Q: What does RPBE give for trigonal Zr<sub>3</sub>Si<sub>5</sub>C<sub>8</sub> (space group P3m1, trigonal) (uniaxial [0001] strain of +2%, laterally clamped)?
A: The m<sub>h</sub>* (harmonic average over directions) is 0.381 m_0.